DFT results

Compound	Space group	System	Theory	Remark	Result
bixbyite In₂O₃	Ia3̄	indium-site magnesium adjacent to oxygen-site nitrogen (Mg_In–N_O), charge +2, spin 1, on the In site with 6 O at a mean 2.19 Å, about C1 symmetry, nucleus: In with 5 O at 2.10 to 2.18 Å and 1 N at 2.51 Å, 2.51 Å from the atom with the most spin	DD-PBE0 on HSE06 geometries	-	e²Qq/h of ¹¹⁵In 200 MHz; spin density integrated over the atom's Voronoi cell 0.019 electrons
m-phase HfO₂(010) film between TiN(001) contacts	-	O atom (bonded to 1 Si at 1.61 Å and 1 Hf at 2.00 Å with an angle of 141°; bonded to the added Si; 4.1 Å into the monoclinic HfO2(010) from the electrode's outer plane) at Si on Hf's site (3.1 Å into the monoclinic HfO2(010) from the electrode's outer plane) in a stack	r2SCAN ΔSCF	atoms' shifts narrowly missed their lab check; one small model of the interface; the stack has a lower, rebuilt form; includes a wider rearrangement of the stack; the oxide's binding energies are probably too high	Fermi-level-referenced O 1s binding energy (calibrated with one measured line) 532.13 eV
amorphous SiOCN network in which 11% of the atoms are hydrogen (simulation cell Si₄₀O₄₀N₁₈C₁₀H₁₄)	-	reaction Si-O + H2S → Si-SH + H-O of one molecule with one Si-O bond, site selected as typical, Si–O distance 1.62 Å, first shell of 3 O and 1 N for the attacked Si and 2 Si for the leaving O, Si–O–Si = 120°	transition-state theory on r2SCAN+rVV10	not checked against measurements; the glass is a bond-switching model; the attacked bond doesn't fully break; no tunnelling or back reaction	base-10 logarithm of the ZPE-inclusive rate prefactor in s⁻¹ at 25 °C 11.0; log10 of the rate constant in s⁻¹ from the pre-reaction complex at 400 °C -12.3; log10 per-bond rate (s⁻¹, equilibrated with 1 bar of gas, 400 °C) -16.5; base-10 logarithm of the ZPE-inclusive rate prefactor in s⁻¹ at 400 °C 11.1; log10 of the rate constant in s⁻¹ from the pre-reaction complex at 900 °C -2.3; log10 per-bond rate (s⁻¹, equilibrated with 1 bar of gas, 900 °C) -7.4
amorphous Ga-Zn-O with Ga:Zn = 1:1	-	O atom (neighbours Ga at 1.85 Å (which has 4 O), Ga at 2.00 Å (6 O), Zn at 2.04 Å (4 O), Zn at 2.18 Å (3 O); 2.87 Å from the defect) at an O vacancy (charge 0; the missing O was bonded to 1 Ga and 2 Zn; nearest metals Zn at 1.4 Å, Ga at 1.7 Å, Zn at 1.9 Å, Ga at 3.1 Å and Ga at 3.4 Å)	r2SCAN with half a core hole	such values missed their lab check; a learned potential made the glass	O K-edge XANES onset shift (same atom, with defect minus without) -0.20 eV; E_centroid(with defect) − E_centroid(without defect) for the same atom's O K-edge absorption -0.01 eV